Formula	Symmetry	Case	Functional	Result
triclinic Sr$_{2}$La$_{2}$MgZr$_{3}$O$_{12}$	P1	temperature: 300	HSE06	lattice part of the thermal conductivity parallel to c at 300 K (Boltzmann transport theory, HSE06 hybrid DFT) 3.14 W m-1 K-1
tetragonal Ga$_{2}$SiTe	I$\bar{4}$2d	temperature: 300	HSE06	lattice part of the thermal conductivity parallel to c at 300 K (Boltzmann transport theory, HSE06 hybrid DFT) 10.17 W m-1 K-1
tetragonal Sc$_{2}$WO$_{6}$	P4$_{2}$/mnm	temperature: 300	HSE06	lattice part of the thermal conductivity parallel to c at 300 K (Boltzmann transport theory, HSE06 hybrid DFT) 9.32 W m-1 K-1
orthorhombic CuInSnS$_{4}$	Imma	temperature: 300	HSE06	lattice part of the thermal conductivity parallel to c at 300 K (Boltzmann transport theory, HSE06 hybrid DFT) 2.59 W m-1 K-1
rhombohedral CdSnF$_{6}$	R$\bar{3}$	temperature: 300	HSE06	lattice part of the thermal conductivity parallel to c at 300 K (Boltzmann transport theory, HSE06 hybrid DFT) 1.47 W m-1 K-1
CuTaO3	C2/m	temperature: 300	HSE06	lattice part of the thermal conductivity parallel to c at 300 K (Boltzmann transport theory, HSE06 hybrid DFT) 4.74 W m-1 K-1
tetragonal SrMg$_{2}$Ga$_{2}$N$_{4}$	P4/m	temperature: 300	HSE06	lattice part of the thermal conductivity parallel to c at 300 K (Boltzmann transport theory, HSE06 hybrid DFT) 12.86 W m-1 K-1; Δκ$_{L}$/κ$_{L}$ from natural to isotopically pure composition (HSE06, 300 K) 2.04 %
tetragonal MgCd$_{3}$Se$_{4}$	I$\bar{4}$2m	temperature: 300	HSE06	lattice part of the thermal conductivity parallel to c at 300 K (Boltzmann transport theory, HSE06 hybrid DFT) 5.92 W m-1 K-1
rock-salt MgS	-	temperature: 300	HSE06	lattice part of the thermal conductivity parallel to c at 300 K (Boltzmann transport theory, HSE06 hybrid DFT) 15.74 W m-1 K-1
wurtzite MgTe	-	temperature: 300	HSE06	lattice part of the thermal conductivity parallel to c at 300 K (Boltzmann transport theory, HSE06 hybrid DFT) 17.28 W m-1 K-1
orthorhombic MgB$_{2}$O$_{4}$	Pbcn	temperature: 300	HSE06	lattice part of the thermal conductivity parallel to c at 300 K (Boltzmann transport theory, HSE06 hybrid DFT) 4.25 W m-1 K-1
orthorhombic Y$_{3}$GaS$_{6}$	Cmc2$_{1}$	temperature: 300	HSE06	lattice part of the thermal conductivity parallel to c at 300 K (Boltzmann transport theory, HSE06 hybrid DFT) 3.84 W m-1 K-1